the dissociation of SiN(C(CH3)(NCH3))(CH3)* into Me-amd* and Si* on the Ru(10-15) surface (Me-amd: N,N'-dimethylacetamidinate) was studied in optB88-vdW//rev-vdW-DF2 (remark: the same calculation in rev-vdW-DF2 missed its lab check), where its intrinsic activation energy of the surface step, from the adsorbed reactant equals 0.47 eV.

Within LC-ωPBE-D3(BJ)/SMD//B3LYP-D4, the aqueous cleavage of the Si-Si bond of Si(OH)-Si at a corner of a ten-atom cage cut from silicon and capped with H, as on a (111) face (a cluster model of silicon) by water (3 additional explicit water molecules, pure water, associative mechanism) (remark: this method missed its lab check; the vibrations don't confirm a saddle) is found to have a Gibbs free energy of the first transition state (Si-O bond formation and H transfer) relative to the separated reactants at 25 °C of 106.8 kJ/mol.